We ran sX-LDA on InP2Rb3 (Ibam) and found that its theoretical E_g^dir is 0.713 eV.